Computed values

a Ti5MnRh4(101) slab (P4/mmm) (5.8 Å thick film) was studied in DFT-PBEsol, where its work function equals 3.91 eV.
a Rb2VCl3F(100) slab (Immm) (8.4 Å thick film) was studied in AM05 (remark: not the ground state; doubtful), where its work function equals 2.02 eV.
a Sc3MnC3(001) slab (Cmcm) (4.7 Å thick film) was studied in DFT-r2SCAN, where its work function equals 3.40 eV.
The (010) surface of Pb4Cd2S3Se3 (C2/m) (6.2 Å film) was studied in DFT-PBEsol, where its work function equals 4.35 eV.
an Au4InSnSb2(100) slab (I4/mmm) (5.6 Å thick film) was studied in optB88-vdW, where its work function equals 4.65 eV.
Within DFT-PBEsol, the (110) surface of W2MoCo3 (Pmm2) (4.3 Å film) is found to have a work function of 4.85 eV.
The (110) surface of Sc2HfCu (P4/mmm) (8.9 Å film) was studied in r2SCAN+SOC, where its work function equals 3.23 eV.
an YPt5Al2(100) slab (I4/mmm) (10.2 Å thick film) was studied in HISS, where its work function equals 4.61 eV.
a Ta2Al(101) slab (I4/mcm) (17.8 Å thick film) was studied in r2SCAN+SOC, where its work function equals 4.18 eV.
Within r2SCAN+SOC, a Ti2NbRu3(101) slab (P4/mmm) (8.7 Å thick film) is found to have a work function of 3.81 eV.
Within DFT-HSE06, the (100) surface of Pt4Si (P4/nmm) (5.9 Å film) is found to have a work function of 5.35 eV.
Within DFT-HSE06, the (101) surface of Ni5Cu (P4/mmm) (4.8 Å film) (remark: doubtful) is found to have a work function of 4.19 eV.
a GdNiO3(100) slab (Pnma) (10.9 Å thick film) was studied in DFT-PBEsol, where its work function equals 5.56 eV.
A (110) film of GaSnBi (ca. 12 Å thick, outermost gallium exchanged for indium) was studied in optPBE-vdW, where its work function equals 4.07 eV.
A (001) film of La2Au4Ag3 (about 7 Å thick (on the ordered crystal's own axes), with Zn for the outermost Au) was studied in DFT-PBEsol, where its work function equals 3.67 eV.
A (110) film of Pd2AgGa (with a thickness of about 8 Å) was studied in DFT-PBEsol, where its work function equals 4.71 eV.
The (311) surface of Ag (Fm-3m) (12.2 Å film) was studied in r2SCAN+rVV10, where its work function equals 4.26 eV. Measurements on Ag (Fm-3m) find a work function of 4.6 eV.
Within DFT-PBEsol, a Co4ZnGa3(110) slab (P4/mmm) (6.0 Å thick film) is found to have a work function of 4.91 eV.
a SnAs(10-10) slab (P6_3/mmc) (3.4 Å thick film) was studied in r2SCAN+D3(BJ) (remark: doubtful), where its work function equals 4.64 eV.
a L12 AgCu3(111) slab (4.3 Å thick film) was studied in TM (remark: doubtful), where its work function equals 4.73 eV.
Within r2SCAN+rVV10, a LaNiGe2(001) slab (Pnma) (15.7 Å thick film) is found to have a work function of 3.86 eV.
an Y6BiSe5(010) slab (C2/m) (6.1 Å thick film) was studied in BEEF-vdW, where its work function equals 3.15 eV.
Within TM, a (001) film of CrPd4 (about 8 Å thick) (remark: not the ground state) is found to have a work function of 4.85 eV.
a Ba5Sr4(100) slab (I4/mmm) (21.5 Å thick film) was studied in DFT-PBEsol, where its work function equals 2.41 eV.